First-principles data

NbO6Pb2Tl (space group Amm2, No. 38) / HSE06@PBE / theoretical smallest direct gap 2.820 eV
GeMoSi3W (space group Pm, No. 6), +1% biaxial strain in the (001) plane / DFT (PBEsol) / lattice constant a 6.518 Å / lattice constant b 3.256 Å / lattice constant c 7.882 Å / density 8.669 g/cm³ / mean distance to the nearest neighbour 2.587 Å / shortest distance from W to its first shell of neighbours 2.583 Å
alpha-copper indium diselenide, -2% uniaxial strain along [001] / DFT (PBE) / mean transverse strain 0.791 %
GaO3Sc (space group C2/m, No. 12) / MACE-MPA-0 (machine-learned potential) (remark: without LO-TO splitting) / highest zone-center phonon frequency 670 cm⁻¹
F2N2TaY (space group P-4m2, No. 115) / DFT (PBE) / theoretical smallest direct gap 2.078 eV
SrGeTeSe6 (space group P312) / DFT (r2SCAN) / density 4.827 g/cm³ / mean distance to the nearest neighbour 2.609 Å / lattice constant a 6.644 Å / lattice constant c 6.853 Å / mean distance from the Se site to its 2 nearest neighbours 2.599 Å
MoSe8W3 (space group Pmm2, No. 25), +2.4% uniaxial strain along [010] / GFN1-xTB (tight binding) / energy relative to the unstrained cell 2.245 meV/atom / uniaxial stress, positive in tension 1.447 GPa
NiPdPt2Si4 (space group Pm, No. 6), at 15 GPa / DFT (PBE) / volume 13 Å³ per atom
Co3Mn (space group R-3m, No. 166) / SevenNet-0 (machine-learned potential) / volume 10 Å³ per atom
CoNiSi4 (space group P4/mmm, No. 123) / DFT (r2SCAN) / density of states within about 0.2 eV of the Fermi level 0.179 states/eV per atom
Ba2SnTiO6 (space group Amm2), +3% uniaxial strain along [010], other dimensions held / DFT (PBEsol) / theoretical band gap 1.9 eV
Br2PPb2Rb (space group P-6m2, No. 187) / DFT (PBE) / elastic constant C33 57.11 GPa / elastic constant C44 16.13 GPa / Poisson's ratio (Hill average) 0.298 / longitudinal speed of sound in a polycrystal 2.782 km/s / transverse speed of sound in a polycrystal 1.492 km/s / elastic Debye temperature 153.8 K
Cd3HgZn2S6 (space group Cm) / PET-OMat-S (machine-learned potential) / volume 24 Å³ per atom
Hf2Zr2NbN5 (space group I4/mmm), +1% biaxial strain in the (110) plane / PET-OMat-S (machine-learned potential) / energy relative to the unstrained cell 4.165 meV/atom / mean in-plane stress, positive in tension 5.522 GPa
CTiW (space group P3m1, No. 156), +1% biaxial strain in the (10-10) plane / SevenNet-0 (machine-learned potential) / energy relative to the unstrained cell 3.204 meV/atom / mean in-plane stress, positive in tension 3.924 GPa
AlO6Pr2Ti (space group R-3, No. 148) / LAK (remark: doubtful: it includes the strain energy of another functional's geometry) / formation energy -3.6 eV per atom
AgAlOSe (space group Pmm2) / DFT (LDA) (remark: doubtful: it includes the strain energy of another functional's geometry) / formation energy -0.8 eV per atom
tetragonal titanium dihydride / DFT (r2SCAN) / lowest optical phonon at the zone centre (negative if imaginary) 1086 cm⁻¹
Hf2Mg3O7 (space group Cmc2_1, No. 36) / DFT (r2SCAN) (remark: doubtful) / hole mass (harmonic mean over directions) 1.087 m_e
Cl2MgNa4Te2 (space group I4/mmm, No. 139) / DFT (PBE) / lattice constant a 5.891 Å / lattice constant c 13.70 Å / density 3.091 g/cm³ / mean distance to the nearest neighbour 2.796 Å / shortest distance from Cl to its first shell of neighbours 2.595 Å / longest distance from Cl to its first shell of neighbours 2.988 Å
hexagonal sodium phosphide / hybrid DFT (HSE06) / theoretical band gap 1.1 eV
C4MoTi2Zr (space group C2/m, No. 12) / DFT (r2SCAN) / density of states within about 0.2 eV of the Fermi level 0.330 states/eV per atom
lead(II) iodide, 2D sheet / DFT (PBE) / mean electron effective mass 0.26 electron masses
O6Sr2TiZr (space group P4mm, No. 99) / WC / energy relative to the I4/m structure 30.92 meV/atom